Simulation summary

| Formula | Symmetry | Method | E<sub>ads</sub>(C) (MLIP relaxation and energy) [eV] | CH<sub>3</sub> adsorption energy from relaxation with a machine-learned potential [eV] | MLP-predicted E<sub>ad</sub> of C minus that of CH<sub>3</sub> on the MLP-relaxed structure [eV] |
|---|---|---|---|---|---|
| Ni<sub>3</sub>Pd<sub>2</sub>Sb<sub>6</sub> (0001) | P-3m1, #164 | learned potential, on a structure that it relaxed and DFT didn't | 4.25 | 0.59 | 3.66 |